Calculated properties

Within LAK + Landauer transport, the Σ37 (43-70)[0001] symmetric tilt grain boundary in hcp Ru (remark: the same calculation in r2SCAN missed its lab check; may depend on the cell's size; the boundary changed form in its last relaxation) is found to have an area-specific resistance of 0.302 fΩ m², a mean electron reflectivity of 30.8 % and a Landauer conductance divided by cross-sectional area of 1.021 ×10¹⁵ S/m².
Within transition-state theory on ωB97M-V//r²SCAN+rVV10, the reaction AsH3 → AsH2* + H* on amorphous Al2O3 with 7.2 OH per nm² (1.11 nm² cell, gas at 10 Pa) (remark: r2SCAN+rVV10 missed its lab check on sticking probabilities; one patch of a glass that a learned potential made; the slab has a lower form; with estimated vibrations) is found to have a lg(k/s⁻¹) for the reaction starting from the adsorbed state, 250 °C of -7.5.
the gas-phase protolysis Rh(cod)Cp + HCl → Rh(cod)Cl + CpH (cod: 1,5-cyclooctadiene) was studied in ωB97X-D3(BJ), where its ΔS‡(298 K, 1 bar) relative to separated reactants on the singlet surface equals -148.7 J/(mol K) and its zero-point energy correction to the activation enthalpy from separated reactants (singlet pathway) equals 4.3 kJ mol⁻¹.
InGaZnO4 (R3m) with Ce on 11.1% of the Ga sites (1.4×10²¹ cm⁻³) (crystal with Ga and Zn in separate layers, periodic array of neutral dopants, at the undoped r2SCAN lattice, site symmetry m) was studied in r²SCAN (remark: not checked against measurements; the cell's shape limits the site symmetry), where its mean NN distance d_NN of Ce equals 2.195 angstrom, its shortest Ce nearest-neighbor distance equals 2.174 angstrom, its largest distance from Ce to a nearest neighbor equals 2.225 angstrom, its Ce off-center displacement equals 0.08 angstrom and its average bond length of the replaced host atom before doping equals 1.932 angstrom.